Simulation summary

At the HSE06 (partly with r2SCAN force constants) + T-matrix and Boltzmann transport level, substitutional manganese in cubic diamond (C) (N_defect = 1e20 cm^-3, charge state -1, free-carrier scattering omitted) (remark: the same calculation in r2SCAN missed its lab check on dopants that give free carriers; from a small supercell, whose images affect the defect strongly) shows a mean phonon-defect scattering rate τ⁻¹ at 4 THz from the mass perturbation V_M alone of 0.64 ns⁻¹, a mean phonon-defect scattering rate τ⁻¹ at 6 THz from the mass perturbation V_M alone of 4.6 ns⁻¹, a mean phonon-defect scattering rate τ⁻¹ at 8 THz from the mass perturbation V_M alone of 27 ns⁻¹, a mean phonon-defect scattering rate τ⁻¹ at 12 THz from the mass perturbation V_M alone of 370 ns⁻¹, a mean phonon-defect scattering rate τ⁻¹ at 16 THz from the mass perturbation V_M alone of 97 ns⁻¹ and a mean phonon-defect scattering rate τ⁻¹ at 24 THz from the mass perturbation V_M alone of 73 ns⁻¹.
According to B3LYP-D4/C-PCM with no outer waters, [In(C2H3N3)(H2O)5]3+ in water (octahedral, singlet, ligand bound by 1 ring N, protonated at ring N; ligand, in any protonation state: 1,2,3-triazole) has an O–H bond length for the most positively charged H of 0.974 angstrom, a zero-point vibrational energy (ZPVE) of 486.7 kJ/mol and a coordination number of In of 6.
At the LAK level, hexagonal BaIr2In9 in P6/mmm (r2SCAN structure) shows a Fermi velocity averaged over the Fermi surface of 7.28 ×10⁵ m/s.
At the r2SCAN+rVV10 level, the reaction Ru(tmm)(CO)3 → Ru(tmm)(CO)2* + CO (Ru(tmm)(CO)3 = tricarbonyl(trimethylenemethane)ruthenium) at a full inhibitor layer of HCOOH (bound by HCOOH + OH* → CHO2* + H2O; 4.1 per nm²) on a-SiO2 slab with 4.1 surface OH per nm² (1.45 nm² cell) (remark: not checked against measurements; one patch of a glass that a learned potential made; the separated products may be too high; the slab has a lower form) shows a ΔE_rxn (separated reactants → separated products) of 1.42 eV.
According to r2SCAN meta-GGA, an O atom (bonded to 1 In, 1 Ga and 1 Zn; 3.08 Å from the defect) at an O vacancy holding one H (charge +1; as H on metal; the missing O was bonded to 1 In, 1 Ga and 1 Zn; nearest metals Zn at 1.9 Å, In at 2.2 Å, Zn at 2.7 Å, Ga at 2.9 Å and In at 3.2 Å) in amorphous InGaZnO4 of low density (5.24 g/cm³) (remark: not checked against measurements; a learned potential made the glass; without the cell's charged background, about 0.2 eV higher per unit of positive charge; with the core hole its sign may differ) has an O 1s binding energy shift in the initial-state approximation, relative to the O mean in the pristine film of 0.35 eV and an O 1s binding energy shift in the initial-state approximation, relative to the same atom without the defect of -0.04 eV.
According to scalar-relativistic MP2, an isolated neutral P–Cs atom pair (lowest electronic state found, head-on collision, by centre-of-mass energy) (remark: not checked against measurements) has a minimum internuclear distance at a collision energy of 1 eV of 2.244 angstrom, a minimum internuclear distance at a collision energy of 3 eV of 1.989 angstrom, a minimum internuclear distance at a collision energy of 10 eV of 1.710 angstrom, a minimum internuclear distance at a collision energy of 30 eV of 1.445 angstrom, a minimum internuclear distance at a collision energy of 100 eV of 1.133 angstrom and a minimum internuclear distance at a collision energy of 300 eV of 0.835 angstrom.
At the r2SCAN meta-GGA level, amorphous indium gallium zinc oxide (In:Ga:Zn = 3:1:1 in atomic ratio) with interstitial oxygen (at a site where it rests at charge 0 as a peroxide ion, with O bonded to In at 2.11 Å, In at 2.11 Å, and O bonded to Zn at 2.06 Å, In at 2.15 Å) (remark: a learned potential made the glass; not checked against measurements, and a related check on crystals missed; a single hole may be bound too weakly; one site in one model; a lower form of another sort isn't counted) shows an effective U of the defect of -0.50 eV.
According to r2SCAN+rVV10, cubic (zinc blende) Al0.75Sc0.25N with 6.25 cation% substitutional Be and compensating N vacancies (2.08% of N sites) (stress-free, one quasi-random Al33Sc12Be3N47 cell) has an Al effective coordination number of 4.0, a mean interatomic distance from Al to its bonded neighbors of 1.904 angstrom, a Sc effective coordination number of 3.8, a mean interatomic distance from Sc to its bonded neighbors of 2.056 angstrom, a Be effective coordination number of 3.3 and a mean interatomic distance from Be to its bonded neighbors of 1.743 angstrom.
At the r2SCAN-D4//ωB97X-D3(BJ) level, the gas-phase ion-pair formation e⁻ + SiH3(StBu) → SiH2(StBu)⁺ + H⁻ + e⁻ (remark: not checked against measurements) shows a thermodynamic energy threshold E_thr at 0 K of 9.67 eV.
According to LAK on r2SCAN geometries, an O atom (bonded to 1 In, 1 Ga and 1 Zn; 2.98 Å from the defect) at an O vacancy (charge 0; the missing O was bonded to 2 Ga and 1 Zn; nearest metals Zn at 1.6 Å, Ga at 1.6 Å, Ga at 1.6 Å, Ga at 3.1 Å and Ga at 3.3 Å) in a-In–Ga–Zn–O with cation ratio In:Ga:Zn = 1:2:1 (remark: such values missed their lab check; a learned potential made the glass) has a ¹⁷O quadrupole coupling C_Q (eQV_zz/h) of 5.02 MHz.
According to RPBE//r2SCAN+rVV10, the reaction Br(g) → Br(surface) on Cu(100) + 15.8 Br/nm² (adsorbed on the bare surface) (1.01 nm² cell) (remark: r2SCAN+rVV10 missed its lab check; a rebuilt layer, which a real surface needn't reach) has a ΔE_r averaged over coverage from 0 to this value of -1.90 eV.
According to ωB97M-V/SMD//B3LYP-D4 with no outer waters, aqueous [In(C2H8N2)2(H2O)2]³⁺ (octahedral, singlet, ligand bound by 4 amine N; ligand, in any protonation state: ethylenediamine) has a lowest Wiberg bond order from In to the ligand's amine N of 0.37, a highest Wiberg bond order from In to the ligand's amine N of 0.39 and an In–OH2 Wiberg bond index of 0.28.
At the r2SCAN+rVV10 level, initially bare cubic TaN(100), after adsorbing 20.8 Cl per nm² (0.77 nm² cell) (remark: a rebuilt layer, which a real surface needn't reach; from a provisional projection; r2SCAN+rVV10's magnetism here may be an artefact; the slab may be too thin; the starting surface has a lower form) shows an initial mean ICOHP of the Ta–N back bonds that survive modification, for surface Ta that ends up lifted and bonded to 1 added Cl of -3.29 eV and an avg. intact Ta-N back-bond ICOHP (after modification, lifted surface Ta bonded to 1 added Cl) of -3.77 eV.
At the rev-vdW-DF2 on r2SCAN+rVV10 geometries level, one CH4 molecule in Si4O5N2 (amorphous) (at one cell's bottleneck, in a ring of 6 Si, 1 N and 5 O atoms, centred 2.07 Å from the nearest atom of the undisturbed glass, closest contact H to O 1.82 Å) (remark: not checked against measurements; a learned potential made the glass) shows an E_TS − E_gas for permeation (TS: highest point of the easiest path through the glass, gas: free-gas reference state) of 3.39 eV and a diffusion energy barrier ΔE_diff (top of the easiest pathway through the glass, with the lowest-energy site as zero) of 3.28 eV.
According to HSE06 on r2SCAN geometries, the nearest metal to an H on metal at an O vacancy holding one H (charge +1) in amorphous In-Ga-Zn oxide (In:Ga:Zn = 5:1:3) (remark: such values missed their lab check, which had only other elements; a learned potential made the glass; some sites aren't minima in HSE06; some sites include a lasting rearrangement of the glass) has a 6-site mean of the magnitude of C_Q = eQV_zz/h for In-115 where the atom in question is In of 249 MHz, a magnitude of the ¹¹⁵In NQCC C_Q, lowest of 6 In-occupied sites of 173 MHz, a largest ¹¹⁵In NMR quadrupolar coupling magnitude C_Q among 6 sites where the atom in question is indium of 295 MHz, a site-to-site variation in the absolute ¹¹⁵In quadrupole coupling constant C_Q (1σ, 6 indium sites) of 48 MHz, a size of the quadrupole coupling C_Q of ¹¹⁵In (mean over the 3 sites where it's bonded to 4 O and 1 H) of 249 MHz and a size of the quadrupole coupling C_Q of ¹¹⁵In (mean over the 3 sites where it's bonded to 5 O and 1 H) of 249 MHz.
According to HSE06 hybrid DFT, S on the F site (S_F) in α-calcium fluoride (remark: not checked against measurements) has a zero-phonon energy for hole capture at a centre of charge -1 of 4.78 eV, a Franck-Condon shift d_FC for capture of a hole by a center of charge -1 of 1.46 eV, an avg. phonon energy (h⁺ capture at q = -1) of 47 meV, a lower limit on the Huang–Rhys factor for hole capture by a center of charge -1 of 31.3, a classical hole capture barrier from the configuration coordinate diagram (initial charge -1) of 1.89 eV and a photoluminescence peak energy for radiative recombination of a valence-band hole with the defect in charge state -1 of 3.32 eV.
According to rev-vdW-DF2, the band of the bend of OH bonded to two Hf (the 3rd highest in wavenumber of 4 such; one mode per cell) at the reacting site after the step O-H* + SiMe3(NMe2) → O-SiMe3* + HNMe2 on hydroxylated monoclinic HfO2(-111), with 2.3 terminal OH and 2.3 bridging OH per nm² (1.3 nm² cell) (remark: such values missed their lab check in r2SCAN+rVV10; the product may have lower forms) has a harmonic frequency ω of 795 cm^-1.
At the PBE0-D3(BJ) level, the gas-phase reaction Rh(allyl)3 + H2 → Rh(allyl)2H + propene (remark: not checked against measurements) shows an enthalpy of reaction at 298 K of 8.6 kJ/mol and an entropy of reaction, ΔS_rxn (T = 298 K, P = 1 bar) of 74 J/(mol K).
According to r2SCAN+rVV10 on rescaled rev-vdW-DF2 geometries, Ga in place of one Si atom in the top plane of the Si-terminated CoSi2(111) surface (remark: the same calculation in rev-vdW-DF2 missed its lab check on pure metals; the thin clean slab is slightly more stable with its upper planes slid) has an E_form(Ga_Si) with respect to GaH3(g) − 3/2 H2(g) and solid Si of -1.17 eV and a segregation energy E_seg with respect to the same type of site at a depth of 6.1 Å (negative if this site is favoured) of -0.34 eV.
At the CCSD(T)//ωB97X-D3(BJ) level, dissociative electron attachment to gas-phase PO2H yielding O⁻ and P(O)H (remark: not checked against measurements) shows a thermodynamic energy threshold E_thr at 0 K of 4.36 eV.
At the rev-vdW-DF2 level, the band of the bend of OH bonded to Ge (4 modes per cell) at the reacting site before the step O-H* + SiMe3(NMe2) → O-SiMe3* + HNMe2 on OH/H-terminated Ge(100)-(2×1) (one of each per dimer, all OH on the same side of the dimer row) (1.3 nm² cell) (remark: not checked against measurements) shows a per-cell infrared absorption intensity for light polarized normal to the surface of 130 km/mol.
According to r2SCAN+rVV10, the etch step *AlBr + *Br → AlBr2(g) (the Al is an adatom, and takes Br from the terrace) on Al(111) with a terrace Br coverage of 3.6 nm⁻² (1.10 nm² cell) (remark: not checked against measurements; another form of the site takes a further ligand with no barrier; the open-shell product is less sure) has an energy change of reaction through to fully separated products of 1.87 eV.
At the rev-vdW-DF2 level, the reaction Ru(Me-amd)2* + O* → Ru(CH3NC(CH3)NCH2)(Me-amd)* + OH* on Ru(10-11) (Me-amd: N,N'-dimethylacetamidinate) (remark: this method missed its lab check) shows a reaction barrier referenced to the separately adsorbed reactants of 1.21 eV.
At the HSE06 hybrid DFT level, the N interstitial (N_i) in hexagonal lanthanum oxide in P-3m1 (remark: a lower state may be missing; r2SCAN misplaces the host's 4f levels; the host's gap may be too narrow; this method missed its lab check) shows a trap level E_t − E_v (3+/2+) of 1.20 eV, a trap depth E_c − E_t (3+/2+) of 4.07 eV, a trap level E_t − E_v (2+/+) of 1.65 eV, a trap depth E_c − E_t (2+/+) of 3.62 eV, a trap level E_t − E_v (+/0) of 2.28 eV and a trap depth E_c − E_t (+/0) of 2.99 eV.
At the LAK on r2SCAN geometries level, an In atom (with a share of the trapped electrons; neighbours O at 2.17, 2.25, 2.26, 2.28 and 2.42 Å; nearest metal In at 3.11 Å; 3.41 Å from the defect) at interstitial H (charge -1; as a hydroxyl; nearest metals In at 2.5 Å, In at 2.5 Å, In at 2.8 Å, In at 3.0 Å and In at 3.1 Å) in amorphous indium gallium oxide with an atomic In:Ga ratio of 3:1 (remark: such values missed their lab check, which had only other elements; a learned potential made the glass; it may ionize in a larger cell; metals trap two of the electrons, and in HSE06 such forms are almost never as stable as charge +1; includes a lasting rearrangement of the glass) shows a ¹¹⁵In NMR quadrupolar coupling parameter C_Q of -179 MHz and an electric field gradient asymmetry parameter of 0.74.
According to r2SCAN-D4/SMD//B3LYP-D4 with no outer waters, the aqueous conversion of [Ag(NO3)(H2O)3] (distorted tetrahedral, singlet, ligand bound by 1 O) to [Ag(NO3)(H2O)2] (seesaw, singlet, ligand bound by 2 O) (balanced by liquid water; ligand, in any protonation state: nitrate) (remark: not checked against measurements) has a ΔG°(25 °C) of -7.5 kJ/mol.
At the harmonic transition-state theory on r2SCAN+rVV10//rev-vdW-DF2 level, CH(ads) → C(ads) + H(ads) over Si-terminated TaSi2 (10-12) (remark: the same calculation in rev-vdW-DF2 missed its lab check on barriers; the surface itself rearranges) shows a base-10 logarithm of the forward reaction rate constant in s⁻¹ at 200 °C of -2.3, a base-10 logarithm of the forward reaction rate constant in s⁻¹ at 300 °C of 0.4, a base-10 logarithm of the forward reaction rate constant in s⁻¹ at 400 °C of 2.4 and a log10(k_rev/s⁻¹) at 300 °C, per site at unit coverages of 7.0.
At the r2SCAN+rVV10 level, the reaction O-H* + Si2H6 → O-SiH2(SiH3)* + H2 on a-Al2O3 slab with 7.2 surface OH per nm² (1.11 nm² cell) (remark: one patch of a glass that a learned potential made; the slab has a lower form) shows a H-H separation at the saddle point (bond formed in the reaction) of 0.96 angstrom, a Si–O separation at the saddle point for the bond that forms of 1.76 angstrom, a d_TS(O–H) of the bond cleaved in the reaction of 1.26 angstrom, a d_TS(Si–H) of the bond cleaved in the reaction of 1.88 angstrom and a lower bound on the imaginary frequency along the reaction coordinate at the transition state of 570 cm^-1.
According to LC-ωPBE-D3(BJ)/SMD//B3LYP-D4, the aqueous oxidation of the Ga-As bond of Ga(OH)2(H2O)-AsH2 (a cluster model of GaAs) by H2O2 (4 further explicit waters, etchant at 1 mol/L, multistep oxidation) (remark: this method missed its lab check; includes the metal's uptake of water; the metal may hold too few waters) has a Gibbs free energy of the product complex relative to the separated reactants at 25 °C of -321.6 kJ/mol.
At the DFT-LDA level, anatase-phase TiO2 in which 1 Mg and 2 Ta replace Ti atoms in a cell of 8 formula units (lowest arrangement found, stress-free, space group Cm, the ideal anatase cell's axes a ≤ b, single domain at 0 K and fixed strain) (remark: the same calculation in r2SCAN+rVV10 missed its lab check) shows a dielectric constant along b between fields of ±1 MV/cm of 55.4, a change in b-axis polarization from 0 to 1 MV/cm, for the stiffer sign of the field of 4.76 μC/cm², a stored energy density at 1 MV/cm along the b axis for the stiffer field polarity of 2.29 J/cm³, a field-induced polarization at 1 MV/cm along b in the softer sense of 4.87 μC/cm² and a stored energy density U under an electric field of 1 MV/cm in the more polarizable sense along b of 2.36 J/cm³.
At the r2SCAN+rVV10 level, the reaction Zn(HCOO)* + F* + HCOOH(g) → Zn(HCOO)2* + HF(g) at a top Zn atom (originally bonded to 5 F) on ZnF2(110) (1.65 nm² cell) (remark: not checked against measurements; a state may be metastable) shows a reaction energy ΔE for taking up the ligand of -0.17 eV.
According to scalar-relativistic r2SCAN, an isolated neutral Sr–Nb atom pair (lowest electronic state found, the interaction energy over the bare nuclei's repulsion) (remark: not checked against measurements) has a screening function at r = 1.3 Å of 0.00328, a screening function at r = 1.4 Å of 0.00234, a screening function at r = 1.5 Å of 0.00165, a screening function at r = 1.6 Å of 0.00114, a screening function at r = 1.8 Å of 0.000528 and a screening function at r = 2 Å of 0.000214.